First-principles data

Crystal & System & Method & Remark & Result \\
\hline
hydroxylated α-Al2O3(0001), with 15.3 bridging OH per nm² & band of the O-H stretch of OH bonded to two Al (one mode per cell) at the reacting site after the step O-H* + SiH3(NSi2H6) → O-SiH3* + disilazane, 1.4 nm² cell & PBEsol & not checked against measurements; the product may have lower forms; rough, from few k-points & infrared intensity (per cell, summed over both in-plane directions) 140 km/mol \\
an O vacancy with added N near the interface of amorphous Al2O3 on amorphous InGa3Zn2O8 & 0.7 Å into the amorphous Al2O3 from interface 1 & r2SCAN & one site in one model; a lower structure may be missing; includes a wider rearrangement of the stack; not checked against measurements & binding energy (positive if bound) relative to a free N atom (Fermi level at the VBM of amorphous InGa3Zn2O8) 1.14 eV; binding energy (positive if bound) relative to a free N atom (Fermi level at mid-gap of amorphous InGa3Zn2O8) 1.99 eV \\
a free-standing (-101) film of 8 cation layers cut from monoclinic (P21/c) HfO2 & with 5 H2O taken up on each face per 35 Å² cell & r2SCAN+rVV10 & not checked against measurements; some molecules are loosely bound and turn easily; sensitive to the arrangement of H & mean bond length of O bound to 3 cations (at the face with the lower vacuum level) 2.09 Å; mean Bader charge of O bound to 3 cations (at the face with the lower vacuum level) -1.30 e; mean bond length of OH bound to 1 cation (at the face with the lower vacuum level) 2.21 Å; mean Bader charge of OH bound to 1 cation (at the face with the lower vacuum level) -0.70 e; mean bond length of OH bound to 2 cations (at the face with the lower vacuum level) 2.24 Å; mean Bader charge of OH bound to 2 cations (at the face with the lower vacuum level) -0.70 e \\
vacant O site near the interface of orthorhombic-phase Hf$_{0.5}$Zr$_{0.5}$O$_{2}$(100) on amorphous SiO$_{2}$ & 1.9 Å into the amorphous SiO2 from interface 1, at a site bonded to 2 Si, Fermi level at the VBM of orthorhombic Hf0.5Zr0.5O2, against O2 molecules & HSE06 & one site in one model; the defect moves or rebonds away from this site; a nearby site is lower; a lower state of another sort isn't counted; not converged with the cell's size; not checked against measurements & formation energy (charge +2) 0.01 eV \\